Relaxed structures from a DFT study of the gas-phase protolysis ScCp2Cl + N2H4 → Sc(NH2NH)CpCl + CpH

They can include metastable forms and fragments. Learned potentials proposed many of the starting structures.

A free molecule (5 C, 1 Cl, 8 H, 2 N and 1 Sc atoms, singlet), relaxed in ωB97X-D3(BJ):
17
pbc="F F F"
Sc 0.528 0.711 -0.255
C -1.877 0.545 0.2
H -2.566 1.094 -0.443
C -1.271 1.043 1.377
H -1.411 2.041 1.793
C -0.415 0.031 1.891
H 0.2 0.106 2.79
C -0.506 -1.098 1.038
H 0.039 -2.034 1.158
C -1.399 -0.777 -0.015
H -1.683 -1.433 -0.839
Cl 0.605 2.937 -0.996
N 2.2 -0.285 -0.629
H 3 -0.896 -0.549
N 1.46 -0.48 -1.839
H 1.893 -0.062 -2.657
H 1.204 -1.444 -2.026

The reactants' complex (10 C, 1 Cl, 14 H, 2 N and 1 Sc atoms, singlet), relaxed in ωB97X-D3(BJ):
28
pbc="F F F"
Sc -0.019 0.378 -0.038
C -2.153 0.082 -1.242
H -2.189 0.374 -2.291
C -2.403 0.934 -0.136
H -2.667 1.991 -0.194
C -2.216 0.181 1.046
H -2.334 0.548 2.066
C -1.835 -1.134 0.674
H -1.62 -1.957 1.356
C -1.81 -1.193 -0.742
H -1.554 -2.06 -1.352
C 0.734 -0.1 2.275
H 0.142 -0.774 2.892
C 0.557 1.304 2.166
H -0.189 1.9 2.692
C 1.535 1.801 1.27
H 1.646 2.835 0.948
C 2.301 0.709 0.81
H 3.122 0.774 0.094
C 1.805 -0.469 1.431
H 2.195 -1.481 1.303
Cl 0.444 1.982 -1.793
N 1.101 -1.099 -1.461
H 1.079 -2.043 -1.09
H 2.063 -0.771 -1.425
N 0.598 -1.136 -2.8
H 0.327 -0.18 -3.018
H 1.344 -1.396 -3.439
